Computed values

MnRuAs4 (P2/m) was studied in DFT-r2SCAN, where its net moment equals 0.0 μB per atom.
Within DFT-PBEsol, rhombohedral Hf₂Nb₂C₃ (No. 166) is found to have a net moment of 0.0 μB per atom.
Within DFT-r2SCAN, tetragonal CuGa₂Te₄ (No. 121) is found to have a net moment of 0.0 μB per atom.
orthorhombic SbAsTe₃ (No. 36) was studied in rev-vdW-DF2, where its net moment equals 0.0 μB per atom.
tetragonal ScPt₆Sb (No. 123) was studied in DFT-r2SCAN, where its net moment equals 0.0 μB per atom.
PtSnS (Pca21) was studied in DFT-r2SCAN, where its net moment equals 0.0 μB per atom.
Within r2SCAN+U+rVV10, Cu8NiV7O32 (Cm) is found to have a net moment of 0.0 μB per atom.
rhombohedral In₇Ga(AsF₆)₈ (No. 148) was studied in DFT-r2SCAN, where its net moment equals 0.0 μB per atom.
orthorhombic TbRe₂SiC (No. 63) was studied in DFT-r2SCAN (remark: 4f moments left out), where its net moment equals 0.0 μB per atom.
tetragonal NiCd₄Zn₃Sn₈Sb₁₆ (No. 82) was studied in r2SCANh, where its net moment equals 0.0 μB per atom.
monoclinic RbTlO (No. 12) was studied in optB86b-vdW, where its net moment equals 0.0 μB per atom.
Within DFT-r2SCAN, orthorhombic PrCuGa₂ (No. 63) (remark: 4f moments left out) is found to have a net moment of 0.0 μB per atom.